Calculated properties

Rb2Pt3S4 [Fmmm], -3% biaxial strain in the (001) plane | DFT-PBEsol | total (electronic + ionic) dielectric constant 10
β-TeO₃, -0.8% uniaxial strain along [0001] | SG4 | me* 0.51 m_e
V₇Ga₂O₆ [C2/m], on the lattice of Ti7Ga2O6 | DFT-r2SCAN | net spin moment 0.9 μB/atom
Co₄NiAl₃ [P4mm], +2.25% shear strain between [001] and [100] | DFT-PBEsol | average DOS within approximately ±0.2 eV of the Fermi level 0.589 states/eV per atom | electron spin polarization in an energy window around EF -25.96 % | max. atomic spin moment ms 1.757 μB | strain energy per atom 2.450 meV/atom | shear stress component 2.981 GPa
Ga₃Al₄P₆As [R3m] | DFT-HSE06 | calculated smallest direct gap 2.512 eV
ordered AlZrSe₁.₅S₁.₅ [Pm] | DFT-r2SCAN | enthalpy of formation -1.2 eV per atom
ordered Cd₀.₇₅Hg₀.₂₅S₀.₅Se₀.₅ [R3m] | Stillinger-Weber (force field) | polycrystalline shear modulus in the Voigt-Reuss-Hill approximation 31.75 GPa | Hill Young's modulus EH 80.73 GPa | C11 104.3 GPa | C12 37.77 GPa | C13 34.39 GPa | C33 107.5 GPa
CoAg₅Al [I4mm] | GAM | average DOS within approximately ±0.2 eV of the Fermi level 0.625 states/eV per atom | electron spin polarization in an energy window around EF -56.60 % | max. atomic spin moment ms 1.928 μB
Ca₃BeN₂O [P4/mmm] | DFT-HSE06 | C13 50.27 GPa | C33 223.4 GPa | C44 26.99 GPa | ν_VRH 0.285 | longitudinal sound velocity vl (polycrystalline) 7.538 km s⁻¹ | S-wave velocity of the polycrystalline material 4.136 km s⁻¹
ZnInPO [Pmc2₁], -0.75% uniaxial strain along [100] | WC | calculated band-gap energy 0.0 eV
Sc₂AgGa₂ [P4/mbm] | HISS | volume per atom 19 Å³ per atom
stibnite Sb₂S₃, -0.75% biaxial strain in the (100) plane | Hartree-Fock | calculated smallest direct gap 6.869 eV; vs observed: unstrained Sb2S3 (Pnma): smallest direct gap = 1.72 eV (single crystal, direct, optical absorption)
C₃H₅NTe₂ [P-1], at 4 GPa | PBEsol+D3 (remark: doubtful) | me* 1.05 m_e
C₁₀H₆Br₂AgI₄N₂ [P-1] | mBEEF | calculated band-gap energy 0.0 eV
Cd₂GeO₄ [I4/mmm], on the lattice of Pb2GeO4 | DFT (LDA) | reflectance (589 nm) 22.12 % | optical constant n at 589 nm 2.567 | extinction coefficient κ (λ = 589 nm) 0.678 | optical constant n at 193 nm 2.093 | extinction coefficient κ (λ = 193 nm) 1.048
SrZnO₂ [R-3m] | DFT-PBEsol | lowest q = 0 optical phonon frequency ν_opt (minus sign if imaginary) 116.7 cm-1 | average electronic part of the relative permittivity 3.451 | direction-averaged n(0) 1.858 | Δn (ne − no) 0.158